Computed values

At the r2SCAN+rVV10 level, OH-covered m-ZrO2(-111) with 4.5 nm⁻² bridge-bonded OH, after one-for-one Br-for-OH exchange of 4.5 OH nm⁻² (1.33 nm² surface cell) shows a change in the vacuum level from the unmodified surface, with potentials aligned deep in the slab of 1.67 eV.

At the DD-PBE0 on HSE06 geometries level, a N vacancy neighboring substitutional Mg on the Si site in beta-Si3N4 (space group No. 176) (defect charge 0, S = 1/2, N position (3 × Si, d_avg = 1.73 Å), ~Cs point symmetry) (remark: this charge is never the stable one) shows a spin population summed over all Mg atoms of 0.12 electrons, a spin population summed over all N atoms of 0.34 electrons and a spin population summed over all Si atoms of 0.54 electrons.